PBEsol predicts that P at the Σ11 (113)[1-10] symmetric tilt grain boundary in fcc Ag (one solute atom per 0.70 nm²) (remark: only its sign in r2SCAN was checked against measurements) has a Rice-Wang strengthening energy per solute atom (positive = strengthening, negative = embrittling), solute in its most stable site on either fracture surface of -0.67 eV.